Simulation summary

[r2SCAN+rVV10] Se-for-anion substituted Pca21 Hf0.5Zr0.5O2, 3.12% of the anion sites, zero stress, one Hf16Zr16O62Se2 SQS supercell, coherent switching, oxygen moving across the cation planes, Pbcm pathway: mean anion–cation relative displacement = 0.585 Å, path-averaged Z* per anion = -2.06 e
[r2SCAN+rVV10] terbium-doped HfO2 in the polar Pca2_1 phase, Tb on 6.25% of cation sites with compensating V_O on 1.56% of O sites, stress-free cell, one SQS of composition Hf30Tb2O63, uniform +P to -P reversal, polar ↔ spacer layers: mean anion–cation relative displacement = 0.540 Å, path-averaged Z* per anion = -1.94 e